Calculated properties

## triclinic BaAg2GeSe3S (space group #1), free carriers (electrons)
r²SCAN + SOC results
remark: The undoped crystal's own electrons and holes change the coefficient by 10 μV/K or more up to 10¹⁹ per cm³ at 900 K, and the second set's often at heavier doping and lower temperature too. Those values hang on the gap, and on giving electrons and holes the same relaxation time. r2SCAN usually makes a gap too narrow. HSE06 gives these bands a gap of 1.13 eV
highest power factor over relaxation time (with a coefficient of at least 100 microvolt per K, 300 K): 4.6 ×10¹⁰ W/(m K² s)
highest power factor over relaxation time (with a coefficient of at least 100 microvolt per K, 600 K): 13 ×10¹⁰ W/(m K² s)

## CuGaOS (space group P21/c), electrons
r²SCAN + SOC results
remark: The undoped crystal's own electrons and holes change the coefficient by 10 μV/K or more up to 10¹⁸ per cm³ at 600 K and up to 10¹⁹ at 900 K, and the second set's often at heavier doping and lower temperature too. Those values hang on the gap, and on giving electrons and holes the same relaxation time. r2SCAN usually makes a gap too narrow. HSE06 gives these bands a gap of 1.33 eV
highest power factor over relaxation time (300 K): 1.6 ×10¹⁰ W/(m K² s)
highest power factor over relaxation time (600 K): 4.6 ×10¹⁰ W/(m K² s)
highest power factor over relaxation time (900 K): 8.4 ×10¹⁰ W/(m K² s)

## ottemannite tin sesquisulfide, p-type conduction
r²SCAN + SOC results
remark: The undoped crystal's own electrons and holes change the coefficient by 10 μV/K or more up to 10¹⁹ per cm³ at 900 K, and the second set's often at heavier doping and lower temperature too. Those values hang on the gap, and on giving electrons and holes the same relaxation time. r2SCAN usually makes a gap too narrow. HSE06 gives these bands a gap of 1.24 eV
Seebeck coefficient at 600 K (doping 1e+18 per cm³): 618 μV/K
Seebeck coefficient at 600 K (doping 1e+19 per cm³): 429 μV/K
Seebeck coefficient at 600 K (doping 1e+20 per cm³): 235 μV/K
Seebeck coefficient at 600 K (doping 1e+21 per cm³): 62 μV/K

## Ba3SeS2 (space group Immm)
r²SCAN+rVV10 results
vibrational free energy (50 K): 21 meV/atom
vibrational free energy (100 K): 15 meV/atom
vibrational free energy (200 K): -10 meV/atom
vibrational free energy (298 K): -48 meV/atom
vibrational free energy (600 K): -206 meV/atom
vibrational free energy (1000 K): -476 meV/atom

## orthorhombic BaSn (space group #63)
r²SCAN results
electron phonon coupling lambda: 0.15
three lowest branches share of lambda: 32 %
superconducting temperature: 0.00 K
superconducting temperature anisotropic: 0.00 K
Sommerfeld coefficient with phonon enhancement: 1.3 mJ/(K² mol of formula units)
states of both spins at Fermi level: 0.25 per eV per atom

## In2CrTe4 (space group P-3m1)
r²SCAN+rVV10 results
vibrational free energy (50 K): 18 meV/atom
vibrational free energy (100 K): 10 meV/atom
vibrational free energy (200 K): -21 meV/atom
vibrational free energy (298 K): -63 meV/atom
vibrational free energy (600 K): -236 meV/atom
vibrational free energy (1000 K): -527 meV/atom

## trigonal GaSiSe3 (space group #162)
r²SCAN and r²SCAN+rVV10 results
highest polar longitudinal frequency: 441 cm-1

## tetragonal Ga4SnSb2Se (space group #121)
r²SCAN+rVV10 results
percent change of axes for 1 percent of volume (a): 0.33
percent change of axes for 1 percent of volume (c): 0.34